- Ti7LiN8 (Pmmm, #47): DFT (r2SCAN) atomic volume 9.4 Å^3/atom
- Sn5La2 (Cmmm, #65): DFT (r2SCAN) G-modulus 31 GPa, Young modulus 79 GPa
- gamma-Nb4N3: DFT (LDA) atomic volume 11.5 Å^3/atom
- ZrSc4O (R-3m, #166): DFT (r2SCAN) magnetic moment 0.00 μ_B/atom
- Ruddlesden–Popper Ti3La2Na2O10: DFT (r2SCAN) magnetic moment 0.00 μ_B/atom
- (110) Al5Mn24 surface (I-43m, #217): DFT (r2SCAN) O adsorption energy (r2SCAN) -1.74 eV, C adsorption energy (r2SCAN) 1.01 eV, difference in adsorption energies (C minus O) at the r²SCAN level 2.75 eV
- (010) Sn2Zn2As3P surface (C2, #5): r2SCAN+rVV10 specific surface energy 0.95 J/m2
- (010) Ta3NaN5 surface (Cmcm, #63): DFT (r2SCAN) F adsorption energy (r2SCAN) -2.457 eV